| formula | space group | observed | method | K$_0$ [GPa] |
|---|---|---|---|---|
| Bi$_2$Mg$_4$Al$_8$Te$_{13}$ | I-4 | - | r2SCAN+rVV10 | 32 |
| Mn$_2$O$_3$ | R-3 | Mn2O3 (phase not stated): bulk modulus = 169.1 GPa | r2SCAN+U | 177 |